Calculated properties

When the recoil ejection of Mo from the surface of initially clean Mo(110) with 3.6 N atoms added per nm² (outward kick perpendicular to the surface on the Mo atom (10 Mo-Mo plus 1 Mo-N surface bonds, 1.08 Å below the top atom), 0.84 nm² supercell at 0 K, one trajectory after 11.49 eV recoil) is calculated with r2SCAN molecular dynamics, the kinetic energy of Mo along the surface normal at t = 100.73 fs is 2.16 eV, the kinetic energy of Mo along the surface normal at t = 131.6 fs is 1.00 eV, the kinetic energy of Mo along the surface normal at t = 170.08 fs is 0.53 eV and the kinetic energy of Mo along the surface normal at t = 226.22 fs is 0.35 eV. We ran r2SCAN on an O atom (bonded to 2 In and 2 Zn; 3.28 Å from the defect) at an O vacancy holding one H (charge +1; as H on metal; the missing O was bonded to 4 In; nearest metals In at 1.9 Å, In at 2.4 Å, In at 2.4 Å, In at 2.8 Å and Zn at 3.5 Å) in a-InZnO (In:Zn = 2:1) (remark: not checked against measurements; a learned potential made the glass; without the cell's charged background, about 0.2 eV higher per unit of positive charge; with the core hole its sign may differ) and found that its initial-state O 1s core-level shift (CLS) from the mean O binding energy in the defect-free film is 0.10 eV and its initial-state oxygen 1s core-electron binding energy minus that of the same atom without the defect is -0.05 eV. When oxygen interstitial near the heterointerface of an amorphous Al₂O₃ film on amorphous In₃GaZn₂O₈ (2.2 Å into the amorphous Al₂O₃ layer from interface #1, charge-+2 geometry bonded to 1 Al + 1 In + 1 O, charge--2 geometry bonded to 2 Al + 1 In) is calculated with HSE06 (remark: one site in one model; this method missed its lab check), the isotropic O-17 hyperfine coupling constant of the atom with the largest spin density, charge state -1 is -55.3 MHz. We ran HSE06 on r2SCAN geometries on the recoil ejection of Cl from the surface of surface obtained by adding 0.8 HCl units per nm² to clean Ge(100) with p(2×2) dimer buckling (T = 0 K, cell area A = 1.28 nm², outward recoil ⊥ surface, outermost Cl bound to 1 surface Ge) (remark: the same calculation in r2SCAN missed its lab check on differences between elements' cohesive energies) and found that its single-point removal energy of neutral Cl with no geometry optimization is 3.66 eV. When gaseous Si(NH2)(OMe)3 (name: aminotrimethoxysilane) is calculated with G0W0@ωB97X-D3(BJ)//ωB97X-D3(BJ), the ionisation energy of occupied level 13, counted from the highest, degenerate levels grouped is 16.4 eV, the ionisation energy of occupied level 14, counted from the highest, degenerate levels grouped is 17.2 eV and the ionisation energy of occupied level 15, counted from the highest, degenerate levels grouped is 18.1 eV. When a free-standing (101) film of 8 cation layers cut from polar orthorhombic (Pca21) HfO2 (polar axis c, with 3 × (O replaced by NH) on each face per 36 Å² cell) is calculated with LDA on r2SCAN+rVV10 geometries (remark: not checked against measurements; includes the effect of the field from its faces' net charge; the bare film is only metastable; it may have no barrier to the lower form; only metastable), the energy of reaction of the bare film with NH₃ to release H₂O, per O replaced by NH (exothermic if negative) is 0.872 eV. We ran DD-r2SCAN on an iron-for-lanthanum substitution (FeLa) in hexagonal La₂O₃ (M_tot = 6 μ_B at q = +3, M_tot = 7 μ_B at q = +2, metastable state at q = +3) (remark: the same atoms are lower as another defect; may be a broken-symmetry spin state; such values missed their lab check) and found that its vertical emission energy for recombination of a conduction band electron with the defect in charge state +3 is 3.95 eV. We ran binary-encounter-Bethe (BEB) theory on G0W0 levels//ωB97X-D3(BJ) on gaseous GaMe(nPr) (name: methyl(propyl)gallium) (remark: not checked against measurements) and found that its Maxwellian electron-impact ionization rate coefficient at Te = 2 eV is 8.1e-16 m³/s, its Maxwellian electron-impact ionization rate coefficient at Te = 3 eV is 4.7e-15 m³/s, its Maxwellian electron-impact ionization rate coefficient at Te = 5 eV is 2.5e-14 m³/s and its Maxwellian electron-impact ionization rate coefficient at Te = 10 eV is 1.2e-13 m³/s. We ran DD-r2SCAN on B on C's site next to Mg on Si's site in 4H-SiC in P63mc (on the hexagonal site of Si and the quasi-cubic site of C, net spin 1 μB at charge 0 and 0 μB at charge -1) (remark: one charge is never the lowest (negative U); such values missed their lab check) and found that its emission bandwidth at 0 K for electron capture by a center of charge 0 is 0.41 eV and its spectral width of the emission at T = 0 K (h⁺ capture, initial q = -1) is 0.31 eV. We ran r2SCAN on hexagonal Ti₂AlC in P6₃/mmc, No. 194 (MAX-phase structure under uniaxial tensile stress along [101̄0], lateral and shear stresses relaxed to zero) and found that its elastic strain energy per atom under a tensile strain of 1% is 1.3 meV atom⁻¹, its elastic strain energy per atom under a tensile strain of 2.5% is 7.9 meV atom⁻¹, its elastic strain energy per atom under a tensile strain of 5% is 30.1 meV atom⁻¹, its elastic strain energy per atom under a tensile strain of 7.5% is 64.3 meV atom⁻¹, its elastic strain energy per atom under a tensile strain of 10% is 108.5 meV atom⁻¹ and its elastic strain energy per atom under a tensile strain of 12.5% is 160.4 meV atom⁻¹. When a bilayer of HfSSe (Se-Hf-S from the bottom) on SnS2 in AbC CaB stacking (sites lettered from the bottom, anions in capitals, strained to a common lattice) is calculated with optB86b-vdW (remark: not checked against measurements), the electrostatic potential offset between vacuum plateaus (top minus bottom) is -65.7 mV. When gaseous SnF4(OMe2) (name: (dimethyl ether)tetrafluorotin) is calculated with G0W0@ωB97X-D3(BJ)//ωB97X-D3(BJ), the ionisation energy of occupied level 1, counted from the highest, degenerate levels grouped is 12.6 eV. We ran r2SCAN+rVV10//rev-vdW-DF2 on the reaction Al(acac)Cl2* → Al(acac)Cl* + Cl* on Al/Cu-terminated η2-CuAl(001) (axes b < c < a) (acac: acetylacetonate) (remark: the same calculation in rev-vdW-DF2 missed its lab check; the saddle has no imaginary mode on a rigid slab) and found that its activation energy (Ea) relative to the adsorbed reactant state is 0.08 eV and its transition-state level on the energy profile, with the gas-phase reactant as zero is -2.40 eV. We ran HSE06 on a tungsten-for-zirconium substitution (WZr) in monoclinic ZrO₂ (charge -1, spin 3/2, about C1 symmetry, nucleus: Zr with 7 O at 2.05 to 2.27 Å, 3.18 Å from the atom with the most spin) (remark: hardly checked against measurements for such a metal; the isotropic part is numerically unsure by about 3 MHz; the isotropic part lacks core polarization) and found that its ⁹¹Zr isotropic hyperfine coupling constant is -3.86 MHz. When the product complex of the gas-phase protolysis Ta((CH3)3CN)(N(CH3)2)3 + H2O2 → Ta((CH3)3CN)(N(CH3)2)2(OOH) + HN(CH3)2 (calculated as a singlet) is calculated with ωB97M-V//ωB97X-D3(BJ) (remark: not checked against measurements), the enthalpy at 298 K with respect to the infinitely separated reactants is -131.1 kJ mol⁻¹. When a defect pair of a carbon-for-oxygen substitution and a hafnium-for-aluminum substitution (CO–HfAl) in α-Al₂O₃ in R3̄c, No. 167 (q = 0, S = 1/2, approximately C1 symmetry) is calculated with DD-PBE0 on HSE06 geometries, the total net spin on aluminum atoms is 0.03 electrons, the total net spin on carbon atoms is 0.75 electrons, the total net spin on hafnium atoms is 0.07 electrons and the total net spin on oxygen atoms is 0.16 electrons.